Computed values

Task: estimate the r2SCAN+rVV10//rev-vdW-DF2 result for the reaction SiH* → H* + Si* on Si/Ti-terminated Ti5Si3(0001) (remark: not checked against measurements; run without spin, with rev-vdW-DF2's change with spin added; the program warned about an electronic state).
Answer: ΔE_rxn (species adsorbed separately) -0.99 eV

Task: estimate the RPBE//r2SCAN+rVV10 result for the etch step *OH + *OH → *O + H2O(g) (H2O forming from OH and a neighbouring OH; once the site has reacted with 2 HF) on bare a-Al2O3 (at a site with one O that starts bonded to H at 0.97, Al at 1.86 and Al at 1.87 Å, whose 0.97 Å bond breaks, 1.11 nm² cell) (remark: not checked against measurements; one patch of a glass that a learned potential made; the initial surface may have a lower form).
Answer: reaction energy E_rxn with the separated products as the final state 1.71 eV and ΔE (adsorbed products, before desorption) 1.23 eV

Task: estimate the rev-vdW-DF2 result for breakdown of NH2NH already adsorbed on iridium (100) into NH2* and NH* (remark: not checked against measurements).
Answer: ΔE_rxn (species adsorbed separately) -1.56 eV

Q: What does rev-vdW-DF2//r2SCAN+rVV10 give for the etch step (*Ge)2(*GeH)Ge• + HF(g) → (*Ge)2(*GeH)GeF + H(g) (the dangling bond taking F from HF) on H/Ge(100)-(2×1) with H-Ge-Ge-H dimers (1.28 nm² slab model) (remark: not checked against measurements)?
A: The ΔE_rxn with reactants and products at infinite separation is 1.27 eV.

Task: estimate the optB88-vdW//rev-vdW-DF2 result for the reaction SiH3Cl* → SiH2Cl* + H* on Ni-terminated δ-Ni2Si(100) (axes b < a < c) precovered with 5.7 Cl per nm² (lateral cell area: 1.05 nm²) (remark: not checked against measurements; the layer rearranges into a higher form than its reference, and a lower one may exist).
Answer: ΔE_rxn (species adsorbed separately) -0.24 eV

Q: What does rev-vdW-DF2 give for the elementary step Al(N(CH3)2)Cl* → N(CH3)2* + AlCl* on Ni2Al3(10-11) (Al termination) (remark: this method puts whole depositions too far uphill)?
A: The ΔE_rxn (species adsorbed separately) is -0.18 eV.

Task: estimate the RPBE//r2SCAN+rVV10 result for the etch step (*Ge)(*Si)GeF2 + F2(g) → (*Si)GeF3 + *GeF (F2 breaking the Ge-Ge back bond; once the site has reacted with 1 F2) on F/Si0.5Ge0.5(100)-(2×1) at a coverage of one F on each dimer atom (the Ge whose 2.43 Å bond is severed, initially bonded to F (1.72, 1.78 Å), Si (2.40 Å) and Ge (2.43 Å), simulation cell of 1.22 nm²) (remark: not checked against measurements; one random arrangement of the alloy).
Answer: product energy minus the sum of the isolated reactant energies -4.87 eV and reaction energy ΔE at the best site identified (product minus isolated reactants) -5.13 eV

Task: estimate the rev-vdW-DF2 on r2SCAN+rVV10 geometries result for the reaction Ge-Ge + H2S → Ge-SH + H-Ge of one molecule with one Ge-Ge bond in GeSe in non-crystalline form (for a typical Ge–Ge bond of 2.72 Å, with 2 Se and 1 Ge neighbors on the attacked atom and 2 Se and 2 Ge on the leaving atom, whose other bonds make angles of 114°, 115° and 127° with this bond) (remark: the same calculation in r2SCAN+rVV10 missed its lab check on reaction energies; a learned potential made the glass; other bonds change too; includes a lasting rearrangement of the glass).
Answer: energy of the product minus that of the free molecule plus the empty glass 0.51 eV

Task: estimate the r2SCAN+rVV10//rev-vdW-DF2 result for the reaction CH3CH2I* → CH2CH2I* + H* on Mo(110) precovered with 2.3 (Cp) per nm² (1.75 nm² cell) (remark: not checked against measurements; an adsorbed state may be short-lived).
Answer: ΔE_rxn (species adsorbed separately) -0.01 eV

Q: What does rev-vdW-DF2 give for the dissociation of adsorbed H2O into adsorbed OH and H on CH2CHCHCH2-precovered Ru(0001) (2.0 CH2CHCHCH2 per nm²) (lateral cell area: 1.02 nm²) (remark: not checked against measurements)?
A: The ΔE_rxn (species adsorbed separately) is -0.54 eV.

Q: What does RPBE//r2SCAN+rVV10 give for the etch step (*As)(*AsH)(*F)InF2 → the surface without it + InF3(g) (InF3 leaving; once the site has reacted with 3 HF) on InAs (110) surface, no adsorbates (A = 1.57 nm² per surface cell) (remark: not checked against measurements)?
A: The reaction energy with the separated products as the final state is 1.16 eV and the desorption energy of the product molecule is 1.40 eV.

Q: What does r2SCAN+rVV10//rev-vdW-DF2 give for the reaction ZrBr4* + AlI2* → AlBrI2* + ZrBr3* on Al-terminated D023-ZrAl3(110) (remark: this method puts whole depositions too far uphill)?
A: The ΔE_rxn (species adsorbed separately) is 0.52 eV.

Task: estimate the optB88-vdW//rev-vdW-DF2 result for adsorbed cyclo[C(CH3)(SiI3)CHCHCHCH] → adsorbed methylcyclopentadienyl + adsorbed SiI3 on HfSi(210), Si-terminated, axes b < c < a (remark: not checked against measurements; an adsorbate has partly split).
Answer: ΔE_rxn (species adsorbed separately) -1.91 eV

Q: What does r2SCAN+rVV10 give for the reaction Si-O + HBr → Si-Br + H-O of one molecule with one Si-O bond in Hf2Si2O5N2 in non-crystalline form (one bond chosen for a low TS, 1.61 Å long, coordination 3 O + 1 N at the attacked Si and 2 Si at the leaving O, angle at that O 176°) (remark: this method missed its lab check on reaction energies; a learned potential made the glass; other bonds change too; the search is unsure in glasses with a metal; the attacked bond doesn't fully break)?
A: The energy of the product minus that of the free molecule plus the empty glass is 0.98 eV.

Task: estimate the rev-vdW-DF2 result for decomposition of surface-bound cyclo[CH(SiCl2)CHCHCHCH] to surface cyclopentadienyl and surface SiCl2 on Mo5Si3(110) terminated by Si (remark: not checked against measurements).
Answer: ΔE_rxn (species adsorbed separately) 0.33 eV

Q: What does PBE0-D3(BJ) on r2SCAN+rVV10 geometries give for the reaction Si-O + NH3 → Si-NH2 + H-O of one molecule with one Si-O bond in amorphous HfSiO4 (mean over 3 typical bonds) (remark: the same calculation in r2SCAN+rVV10 missed its lab check on reaction energies; a learned potential made the glass; the search is unsure in glasses with a metal; at some sites the attacked bond doesn't fully break; at some sites the search may have missed a lower form)?
A: The energy of the product minus that of the free molecule plus the empty glass is 0.19 eV.

Task: estimate the r2SCAN+rVV10//rev-vdW-DF2 result for acac release from adsorbed SiIOC(CH3)(CHC(CH3)(O)) to give adsorbed acac and adsorbed SiI on Sc/Si-terminated ScSi(010) (axes c < a < b) (acac: acetylacetonate) (remark: not checked against measurements).
Answer: ΔE_rxn (species adsorbed separately) -0.81 eV

Q: What does r2SCAN+rVV10//rev-vdW-DF2 give for hfac* → CF3C(O)CC(CF3)O* + H* on the Rh(100) surface (hfac: hexafluoroacetylacetonate) (remark: not checked against measurements)?
A: The ΔE_rxn (species adsorbed separately) is -0.37 eV.

Task: estimate the rev-vdW-DF2 result for the elementary step SiH4(ads) + F(ads) → SiH3(ads) + HF(ads) on tetragonal MoSi2(112) (Si termination) precovered with 9.7 F nm⁻² (lateral cell area: 1.24 nm²) (remark: not checked against measurements; the surface itself rearranges; may include a further rebuilding of the surface).
Answer: ΔE_rxn (species adsorbed separately) 0.71 eV

Q: What does r2SCAN+rVV10//rev-vdW-DF2 give for the elementary step SiH3CH3* ⟶ CH3* + SiH3* on NiSi2(111) (Si termination) precovered with 5.2 CH2CHCH2/nm² (lateral cell area: 1.15 nm²) (remark: not checked against measurements; the surface itself rearranges; the layer has a lower arrangement that the search missed; the search may have missed a lower arrangement of the layer)?
A: The ΔE_rxn (species adsorbed separately) is -0.12 eV.

Q: What does RPBE//r2SCAN+rVV10 give for the etch step (*O)2SiF2 + HCl(g) → (*O)SiClF2 + *OH (HCl breaking the Si-O back bond; once the site has reacted with 1 HF) on low-cristobalite SiO2(101) with 4.9 NH2 per square nanometre (1.63 nm² slab model) (remark: not checked against measurements; the surface is metastable, as it has a lower form)?
A: The product energy minus the sum of the isolated reactant energies is 1.13 eV and the reaction energy ΔE at the best site identified (product minus isolated reactants) is 0.30 eV.

Q: What does HSE06-D3(BJ)//r2SCAN+rVV10 give for the ligand transfer F* + TiCl4 → Cl* + TiFCl3, which hands Cl to a top Sc atom (originally bonded to 5 F; already with 1 Cl in place of as many F) on five-coordinate site of ScF3(100) (A = 1.62 nm² per surface cell) (remark: not checked against measurements; other bonds change too)?
A: The ΔE (separated reactants → separated products) is -0.01 eV.

Q: What does r2SCAN+rVV10//rev-vdW-DF2 give for the reaction Al(CH3CH(CH2)CH3)I* → Al(CH3CH(CH2)CH3)* + I* on Al/Cu-terminated θ-CuAl2(101) (remark: this method puts whole depositions too far uphill)?
A: The ΔE_rxn (species adsorbed separately) is -0.25 eV.

Task: estimate the optB88-vdW//rev-vdW-DF2 result for Al(C2H5) + H → Al + C2H6 (all species adsorbed on Al-terminated NiAl(100)) (remark: this method puts whole depositions too far uphill).
Answer: ΔE_rxn (species adsorbed separately) 0.41 eV